Calculated properties

Calculations on the cleavage of the Si–N bond of the silicon nitride cluster model Si(NH2)3-N(SiH3)2 by H3PO4 in aqueous solution (explicit solvation by 3 further H2O, 1 mol dm⁻³ etchant, by an associative mechanism) with ωB97M-V/SMD//B3LYP-D4 (remark: this method missed its lab check) yield a ΔG(separated reactants → product complex) at 25 °C of -100.7 kJ mol⁻¹.

Calculations on the breaking of the Ge-O bond in a cluster model of SiGe oxide, Ge(OH)2F-OSiH3, on reaction with H3PO4 in the aqueous phase (explicit solvation by 3 further H2O, 1 mol dm⁻³ etchant, by an associative mechanism) with PBE0-D3(BJ)/SMD//B3LYP-D4 (remark: this method missed its lab check) yield a ΔG(separated reactants → product complex) at 25 °C of 18.8 kJ mol⁻¹.

With ωB97M-V/C-PCM//B3LYP-D4, we obtain for aqueous Ge-Si scission with F⁻ as the etching species (Ge(SiH3)(OH)2-SiH3 cluster for SiGe) (1 further explicit water, etchant at 1 mol/L, associative path) (remark: this method missed its lab check; with so few waters the separated reactants lie too high, so the etchant seems too reactive) a ΔG(separated reactants → product complex) at 25 °C of 0.7 kJ mol⁻¹.

Calculations on Si–H oxidation in Si(SiH3)2(OH)–H (Si cluster model) by CH3CO3H(aq) (reactants plus 3 explicit H2O, etchant conc. 1 M, multistep oxidative route) with LC-ωPBE-D3(BJ)/SMD//B3LYP-D4 (remark: this method missed its lab check) yield a ΔG(separated reactants → product complex) at 25 °C of -425.7 kJ mol⁻¹.

Calculations on the aqueous cleavage of the In-Sb bond of InCl2(H2O)-SbH2 (a cluster model of InSb) by HBr (3 further explicit waters, etchant at 1 mol/L, its parts already together, a path on which the metal first binds the new group) with r2SCAN-D4/SMD//B3LYP-D4 (remark: this method missed its lab check; includes the metal's uptake of water; the metal may hold too few waters) yield a ΔG(separated reactants → product complex) at 25 °C of 12.2 kJ mol⁻¹.

Calculations on the aqueous cleavage of the Si-O bond of Si(OH)2-O in the ring Si(OH)2O(SiH2O) (a cluster model of strained SiO2) by acid hydrolysis with H3O⁺ (explicit solvation by 3 further H2O, 1 mol dm⁻³ etchant, by an associative mechanism) with r2SCAN-D4/SMD//B3LYP-D4 (remark: this method missed its lab check; probably too high, as the hydronium must stay beside the bond) yield a ΔG(separated reactants → product complex) at 25 °C of -66.4 kJ mol⁻¹.

With DLPNO-CCSD(T)/CBS//B3LYP-D4 plus ωB97M-V/SMD solvation, we obtain for the aqueous cleavage of the Si-Si bond of SiH2(SiH3)-SiH3 (a cluster model of silicon) by HF2⁻ (3 further explicit waters, etchant at 1 mol/L, associative path) (remark: this method missed its lab check) a ΔG(separated reactants → product complex) at 25 °C of -54.6 kJ mol⁻¹.

With ωB97M-V/C-PCM//B3LYP-D4, we obtain for the aqueous cleavage of the Ge-H bond of Ge(SiH3)(OH)2-H (a cluster model of SiGe) by OH⁻ (3 further explicit waters, etchant at 1 mol/L, associative path) (remark: this method missed its lab check) a ΔG(separated reactants → product complex) at 25 °C of -15.8 kJ mol⁻¹.

Calculations on Si-Si bond cleavage in Si(OH)3-SiH3 (a cluster model of silicon) by HF in aqueous solution (explicit solvation by 4 further H2O, 1 mol dm⁻³ etchant, by an associative mechanism) with PBE0-D3(BJ)/SMD//B3LYP-D4 (remark: this method missed its lab check) yield a ΔG(separated reactants → product complex) at 25 °C of -95.1 kJ mol⁻¹.

Calculations on Si–Sn bond oxidation in SiH2(OH)-SnH3 (SiGeSn model cluster) by aqueous HO2⁻ (reactants plus 3 explicit H2O, etchant conc. 1 M, multistep oxidative route) with DLPNO-CCSD(T)/CBS//B3LYP-D4 plus ωB97M-V/SMD solvation (remark: this method missed its lab check) yield a ΔG(separated reactants → product complex) at 25 °C of -473.5 kJ mol⁻¹.

Calculations on the aqueous cleavage of the Si-N bond of Si(NH2)3-NH2 (a cluster model of silicon nitride) by acid hydrolysis with H3O⁺ (3 further explicit waters, etchant at 1 mol/L, associative path) with PBE0-D3(BJ)/SMD//B3LYP-D4 (remark: this method missed its lab check) yield a ΔG(separated reactants → product complex) at 25 °C of -136.0 kJ mol⁻¹.

Calculations on the Si(OH)2-Si + F⁻ reaction in water (Si–Si cleavage, (100)-like edge of the H-capped Si10 cage) (explicit solvation by 3 further H2O, 1 mol dm⁻³ etchant, by an associative mechanism) with LC-ωPBE-D3(BJ)/SMD//B3LYP-D4 (remark: this method missed its lab check) yield a ΔG(separated reactants → product complex) at 25 °C of -38.5 kJ mol⁻¹.

Calculations on Si nitride Si-N bond cleavage by F⁻ (Si(NH2)3-NH2 cluster, water as solvent) (explicit solvation by 3 further H2O, 1 mol dm⁻³ etchant, by an associative mechanism) with DLPNO-CCSD(T)/CBS//B3LYP-D4 plus ωB97M-V/SMD solvation (remark: this method missed its lab check) yield a ΔG(separated reactants → product complex) at 25 °C of 2.2 kJ mol⁻¹.

Calculations on the aqueous cleavage of the Hf-O bond of Hf(OH)3-OTi(OH)3 (a cluster model of doped or mixed HfO2) by H2O2 (keeping its O-O bond) (3 additional explicit water molecules, 1 M etchant, pathway in which the metal first binds the incoming group) with PBE0-D3(BJ)/SMD//B3LYP-D4 (remark: this method missed its lab check; includes the metal's uptake of water; the metal may hold too few waters; forms with a further bridge, which can be much lower, were left out) yield a ΔG(separated reactants → product complex) at 25 °C of -10.7 kJ mol⁻¹.

With PBE0-D3(BJ)/SMD//B3LYP-D4, we obtain for the acid-hydrolytic rupture of the Si–N linkage of Si(NH2)2F-NHSiH3 (a molecular model of silicon nitride) by H3O⁺ in aqueous media (explicit solvation by 4 further H2O, 1 mol dm⁻³ etchant, by an associative mechanism) (remark: this method missed its lab check) a ΔG(separated reactants → product complex) at 25 °C of -102.1 kJ mol⁻¹.

Calculations on attack by H2O2, with retention of its O–O bond, that ruptures the W–O bond of a WO2(OH)-OWO2OH cluster representing WO3 in aqueous medium (3 additional explicit water molecules, 1 M etchant, pathway in which the metal first binds the incoming group) with PBE0-D3(BJ)/SMD//B3LYP-D4 (remark: this method missed its lab check; includes the metal's uptake of water; the metal may hold too few waters; forms with a further bridge, which can be much lower, were left out) yield a ΔG(separated reactants → product complex) at 25 °C of -17.3 kJ mol⁻¹.